Simulation summary

[DFT-r2SCAN] Sb_Si at the (211) twin boundary in C11b MoSi2, solute replacing Si at 2.0 Å from the GB plane, coverage of 1 atom per 0.85 nm² (remark: not checked against measurements): segregation energy relative to a substitutional site in bulk MoSi2 (negative = favorable segregation) = 0.10 eV